Simulation summary

| formula | symmetry | system | method | remark | result | expt. |
|---|---|---|---|---|---|---|
| tetragonal Hg2MgTe3 | I-4m2 | - | r2SCAN | - | lattice constant a 4.641 Å; lattice constant c 19.46 Å; density 6.405 g/cm³; mean distance to the nearest neighbour 2.820 Å; shortest distance between two atoms 2.796 Å | - |
| tetragonal sodium tetrathiostannate | P-421c | (0 0 1) surface, film 10.4 angstroms in thickness | LDA | - | electron affinity 4.11 eV | - |
| orthorhombic HgAg2Sr | Cmcm | - | PBE | - | lattice constant a 4.872 Å; lattice constant b 11.21 Å; lattice constant c 7.434 Å; density 8.248 g/cm³; mean distance to the nearest neighbour 2.987 Å; shortest distance between two atoms 2.819 Å | - |
| tetragonal Zr3HfO8 | I-42m | point defect V_Zr^{0} (8-fold site), 24-atom supercell, elemental reference states | PBEsol | - | formation energy 16.88 eV | - |
| rhombohedral ferrous chloride | R-3m | nanosheet, 3-layer-thick film | rev-vdW-DF2 | - | mean distance to the nearest neighbour 2.450 Å; height between the outermost atoms 14.62 Å; mean spacing of the layers 5.898 Å | - |
| BiSbSeTe2 | - | nanosheet | PBE | - | lattice constant a 4.284 Å; height between the outermost atoms 7.194 Å | - |
| rhombohedral bismuth | R-3m | (11-20) surface, film 4.6 angstroms in thickness | PBE | - | work function 4.04 eV | Bi (R-3m): work function 4.4 eV (average of many determinations) |
| rhombohedral scandium chloride | R-3 | nanosheet, 2-layer-thick film | r2SCAN+D3(BJ) | - | electron affinity 4.21 eV | - |
| rhombohedral AlIn4PAs4 | R3m | - | PET-MAD-S 1.6 (machine-learned potential) | - | elastic Debye temperature 260.9 K | - |
| hexagonal PdLi | P-6m2 | (11-20) surface, film 8.2 angstroms in thickness | PET-OMat-S (machine-learned potential) | - | surface energy 1.10 J/m² | - |
| tetragonal Al2SbAs | P-4m2 | - | PBEsol | doubtful | mean electronic relative permittivity 11.41 | - |
| Hg4Se3S | P-43m | - | PET-MAD-S 1.6 (machine-learned potential) | - | volume 28.9 Å³ per atom | - |
| orthorhombic PbSiGe2 | Pmn21 | point defect Bi_Pb, dopant: Bi, 25% | r2SCAN | - | density of states within about 0.4 eV of the Fermi level 0.199 states/eV per atom | - |
| orthorhombic Ga2Al2MgCdO8 | Imm2 | - | r2SCAN+D3(BJ) | doubtful: it includes the strain energy of another functional's geometry | energy of mixing from CdMgGa4O8 and CdMgAl4O8 in the F-43m structure 5.117 meV/atom | - |
| NaKH2 | - | (110)-oriented slab, slab thickness ca. 10 Å, Miller indices {100} in the underlying cubic lattice, Rb substitution at the outermost K positions | HSE06@PBE | - | ionization potential 3.83 eV | - |
| NiCu2 | Fm-3m | Pt substituting for Ni, 1 in 8 | PBEsol | doubtful: it includes the strain energy of another functional's geometry | substitution energy -0.31 eV | - |